| formula | symmetry | theory | result |
|---|---|---|---|
| CaAgZnGa2 intermetallic | I-4m2, no. 119 | r2SCAN | absorption of a small sphere in water (400 to 700 nm) 22 μm²/μm³; absorption of a small sphere in water (700 to 1350 nm) 6.0 μm²/μm³ |
| RbK2Bi intermetallic | P-6m2, no. 187 | r2SCAN+rVV10 | electrons per atom (filled shells, Rb 4p) 6.0; band centre from the valence band top (filled shells, Rb 4p) -12.20 eV; electrons per atom (filled shells, K 3p) 6.0; band centre from the valence band top (filled shells, K 3p) -14.94 eV; electrons per atom (filled shells, Bi 6s) 1.8; band centre from the valence band top (filled shells, Bi 6s) -8.99 eV |
| Rb2AgSn3S8 | R3m | HSE06 | computed band gap 0.0 eV |
| Mn3Al | I4/mmm | r2SCAN | reflectance (450 nm) 50 %; reflectance (550 nm) 51 %; reflectance (633 nm) 53 %; reflectance (650 nm) 53 % |
| NiTlCs2OF5 | I4mm, no. 107 | r2SCAN+U | field gradient Vzz (Ni) 5.36 ×10²¹ V/m²; field gradient's asymmetry (Ni) 0.00; quadrupole coupling size (Ni) 21.0 MHz; highest NQR line (Ni) 10.5 MHz; field gradient Vzz (O) 21.1 ×10²¹ V/m²; field gradient's asymmetry (O) 0.00 |
| UTl2GeSe4 | P2/m, no. 10 | HSE06 | computed least direct gap 1.78 eV |
| LaPt2Ga2 intermetallic | I4/mmm, no. 139 | r2SCAN | interband ε2 (0.5 eV) 49; interband ε2 (0.75 eV) 51; interband ε2 (1 eV) 31; interband ε2 (1.25 eV) 18; interband ε2 (1.5 eV) 11; interband ε2 (2 eV) 7.5 |
| barium silver nickel fluoride BaAgNiF6 | C2, no. 5 | r2SCAN+U shifted to the HSE06 gap | refractive index at 589 nm (at 33° from c) 1.52; refractive index at 589 nm (at 35° from a) 1.64; refractive index at 589 nm (along b) 1.74 |